* titanium niobium oxide (TiNbO4) (P21212, #18), (102) slab: r2SCAN meta-GGA surface energy γ 1.08 J/m^2